rhombohedral hexalithium uranate (R-3m, no. 166), +3% uniaxial deformation along [1-100] by hybrid DFT (HSE06) -> calculated band gap 4.02 eV
trigonal Hf₃SnSe₇Te (P3m1, no. 156) by hybrid DFT (HSE06) -> calculated band gap 0.00 eV
rhombohedral MgInGaSiO₆ (R3, no. 146) by hybrid DFT (HSE06) -> calculated band gap 4.80 eV
orthorhombic Sn₂STe (Amm2, no. 38), fixed Pb₂STe cell by r2SCAN+rVV10 -> calculated band gap 0.19 eV
trigonal Ta₂TiSiC₄ (P3m1, no. 156) by AM05 -> calculated band gap 0.00 eV
trigonal Ti₂W₂Cu₃ intermetallic (P3m1, no. 156) by DFT-LDA -> calculated band gap 0.00 eV
tetragonal Ir₈Fe intermetallic (I4/mmm, no. 139) by PBEsol+DMFT -> calculated band gap 0.00 eV
monoclinic Sc₂Ga₄AlInO₁₂ (C2, no. 5), +2% uniaxial deformation along [100] by DD-r2SCANH -> calculated band gap 5.53 eV
orthorhombic calcium gallium oxide (Ca₂Ga₂O₅) (Ima2, no. 46) by GW (G0W0 from HSE06) -> calculated band gap 4.83 eV
trigonal TiPt₂S₃Se₃ (P3m1, no. 156), (0001) plane strained biaxially by +0.8% by HSEsol -> calculated band gap 0.75 eV
SbInF6 (R-3) by sX-LDA (remark: doubtful: it relaxed to a cell whose proportions differ from the given one's by over 8%) -> calculated band gap 3.88 eV
orthorhombic Cu₂HgSiS₂Se₂ (Fmm2, no. 42) by r2SCAN0 -> calculated band gap 2.26 eV
rhombohedral Ga₅N₃P₂ (R3m, no. 160) by BLYP -> calculated band gap 0.00 eV
Cs2SnF2Br2Cl2 (Fmmm), on the lattice of Cs2GeF2Br2Cl2 by hybrid DFT (HSE06) -> calculated band gap 4.18 eV
rhombohedral Ag₆SeO₆ (R-3, no. 148), (11-20) biaxial strain, ε∥ = +2%, ε⊥ = 0 by hybrid DFT (HSE06) -> calculated band gap 0.92 eV
triclinic C₄H₆O₂S₂ (P-1, no. 2), pressure: 3 GPa by DD-r2SCANH -> calculated band gap 4.99 eV